Computed values

r2SCAN run on SrLaZnNbO6 in #1 (remark: doubtful; without LO-TO splitting) finished: highest zone-center phonon frequency = 770 cm-1
PBEsol run on ordered Ba0.75Sr0.25HfO3 in #38, (001) plane strained biaxially by +2.4% (remark: without LO-TO splitting) finished: highest zone-center phonon frequency = 790 cm-1
PET-MAD-S 1.6 (machine-learned potential) run on LiThNS in #166 (remark: without LO-TO splitting) finished: highest zone-center phonon frequency = 544 cm-1
HSE06 run on BaAg2MoS4 in #23 (remark: not the ground state; without LO-TO splitting) finished: highest zone-center phonon frequency = 381 cm-1
MACE-MPA-0 (machine-learned potential) run on HfNbP2 in #160 (remark: without LO-TO splitting) finished: highest zone-center phonon frequency = 304 cm-1
r2SCAN run on TiIr in #65, (001) plane strained biaxially by +0.75% (remark: without LO-TO splitting) finished: highest zone-center phonon frequency = 298 cm-1
PBEsol run on In2Al2N3P in #8, +0.5% axial strain in the [001] direction (remark: without LO-TO splitting) finished: highest zone-center phonon frequency = 669 cm-1
PBEsol run on Hg3ZnSe4 in R3m (remark: without LO-TO splitting) finished: highest zone-center phonon frequency = 213 cm-1